1. monoclinic Cu2HgS3SnTe (Cm): r2SCAN elastic constant (C46) -0.6 GPa
2. orthorhombic Pt5RhTi2 (Pbam): r2SCAN volume 15 Å³ per atom
3. SnGe2O6 (C2/c): r2SCAN mean Bader basin volume (Sn) 10.2 Å³, mean Bader basin volume (Ge) 7.4 Å³, mean Bader basin volume (O) 15.5 Å³
4. tetragonal In3Ti (I4/mmm): r2SCAN calculated band gap 0.0 eV
5. Ag5TeS6 (C2/m): r2SCAN band centre from the Fermi level (filled shells, S 3p) -3.31 eV
6. BaYB12 (P4/mmm): r2SCAN width of hyperbolic range 0.06 eV, mean interband ε2 from 800 to 2500 nm 5.4
7. monoclinic Cl2H8N4Zn (C2/m): r²SCAN+rVV10 shifted to the HSE06 gap refractive index at 589 nm (along b) 1.71, refractive index at 589 nm (at 28° from c) 1.73, refractive index at 589 nm (at 12° from a) 1.79
8. rhombohedral BrINaTl (R3m): r²SCAN shifted to the HSE06 gap+SOC refractive index at 589 nm (across c) 2.18, refractive index at 589 nm (along c) 2.33
9. monoclinic Au2Rb2Sn (C2/c): r2SCAN interband ε2 (0.5 eV) 27, interband ε2 (0.75 eV) 32, interband ε2 (1 eV) 25, interband ε2 (1.25 eV) 21, interband ε2 (1.5 eV) 15, interband ε2 (2 eV) 13
10. hexagonal InRuY (P-62m): r2SCAN unscreened plasma energy of free electrons 2.94 eV, least unscreened plasma energy over polarisations 2.83 eV, lowest plasmon 13.72 eV, plasmonic quality −ε1/ε2 at 633 nm 0.29, sunlight absorbed by an opaque piece 36 %, daylight through a 10 nm film 23 %
11. cubic AgAu2Sn (Fm-3m): r2SCAN calculated band gap with spin-orbit coupling 0.00 eV
12. hexagonal CInTi2 (P63/mmc): r2SCAN colour CIELAB (L*) 77, colour CIELAB (a*) -1, colour CIELAB (b*) 5, colour CIELAB (C*) 5
13. NiHfTeO6 (P-31c): r²SCAN+U nearest neighbours (Te–O) 1.93 Å, nearest neighbours (Hf–O) 2.08 Å, nearest neighbours (Ni–O) 2.16 Å
14. rhombohedral CeH6Ru (R-3m): r²SCAN shifted to the HSE06 gap refractive index at 589 nm (across c) 3.57, refractive index at 589 nm (along c) 3.91
15. hexagonal BCo4Gd (P6/mmm): r2SCAN reflectance (450 nm) 54 %, reflectance (550 nm) 56 %, reflectance (633 nm) 59 %, reflectance (650 nm) 59 %
16. hexagonal CTeY2 (P63/mmc): r2SCAN volume 22 Å³ per atom
17. monoclinic O4PSn (P21/c): r2SCAN electrons per atom (filled shells, O 2p) 5.0, band centre from the valence band top (filled shells, O 2p) -3.53 eV
18. orthorhombic AlCoZr (Pnma): r2SCAN electrons per atom (filled shells, Zr 4d) 3.1, band centre from the Fermi level (filled shells, Zr 4d) -2.36 eV, electrons per atom (filled shells, Co 3d) 8.0, band centre from the Fermi level (filled shells, Co 3d) -1.82 eV, electrons per atom (filled shells, Al 3p) 2.4, band centre from the Fermi level (filled shells, Al 3p) -3.11 eV
19. SrCaPd5As2 (P4/mmm): r2SCAN elastic constant (C11) 107 GPa, elastic constant (C12) 1.4 GPa, elastic constant (C13) 50.8 GPa, elastic constant (C33) 92.7 GPa, elastic constant (C44) 39.2 GPa, elastic constant (C66) 15.3 GPa
20. tetragonal Ag2AlInSe4 (I-4): r²SCAN+rVV10 bulk modulus 57 GPa
21. tetragonal MgPd2Sb2Zr (I-42d): r2SCAN gap slope with pressure -1.5 meV/GPa, calculated gap slope with log volume 0.17 eV, calculated least direct gap slope with log volume 0.37 eV, hydrostatic bulk modulus 108 GPa
22. Ba3Pd2Sb4 (C2/m): r²SCAN+rVV10 interband ε2 (0.5 eV) 29, interband ε2 (0.75 eV) 25, interband ε2 (1 eV) 23, interband ε2 (1.25 eV) 18, interband ε2 (1.5 eV) 18, interband ε2 (2 eV) 11
23. GeB2O5 (P1): r²SCAN+rVV10 mean Bader charge (Ge) 2.53 e, mean Bader charge (B) 2.43 e, mean Bader charge (O) -1.48 e
24. orthorhombic chromium monoboride (Pnma): r2SCAN states at the Fermi level 0.87 per eV per atom